DFT results

| Compound | Symmetry | Method | Remark | E_form [eV/atom] | lab value |
|---|---|---|---|---|---|
| monoclinic CrMoO₅S | Pm, #6 | PBE+D3(BJ) | - | -1.51 | - |
| monoclinic Hg₅CdSeS₅ | Pm, #6 | r2SCAN | doubtful: it includes the strain energy of another functional's geometry | -0.32 | - |
| tetragonal intermetallic Hf₂RuNi | P4/mmm, #123 | PBE | - | -0.58 | - |
| rhombohedral BiSbSTe₂ | R3m, #160 | r2SCAN+D3(BJ) | doubtful: it includes the strain energy of another functional's geometry | -0.24 | - |
| orthorhombic Zn₂SeTe | Pmn2₁, #31 | MACE-MPA-0 (machine-learned potential) | - | -0.59 | - |
| orthorhombic SnSi₂CGe₂ | Imm2, #44 | PET-OMAD-S (machine-learned potential) | - | 0.33 | - |
| orthorhombic ZrGeO₄ | Cmmm, #65 | SCAN | doubtful: it includes the strain energy of another functional's geometry | -2.73 | - |
| rock-salt SnSe | Fm-3m | PBE | doubtful: it includes the strain energy of another functional's geometry | -0.44 | SnSe (Pnma): formation enthalpy = -88.7 kJ/mol, or -0.46 eV/atom (298.15 K) |